Calculations on an aluminum atom occupying an arsenic lattice site (AlAs) in a sheet of Co₂AsTe₂ (substituted fraction x = 1/7) with HSE06 hybrid DFT (remark: doubtful: it includes the strain energy of another functional's geometry) yield a ΔE_sub of 0.92 eV. With r2SCAN meta-GGA, we obtain for a neutral sodium vacancy (VNa) in RuNa₂F₆ [#162] (calculated in a cell of 27 atoms) a mean outward NN displacement Δr around the defect of 0.059 angstrom and a maximum change in position of a host atom of 0.305 angstrom. With PBEsol+SOC, we obtain for GaScY [#129] an electronic density of states near the Fermi level (within about 0.4 eV) of 1.268 states/eV per atom. With DFT (PBEsol), we obtain for IrFe₃ [#166] an a of 8.150 angstrom and a lattice constant c of 2.566 angstrom.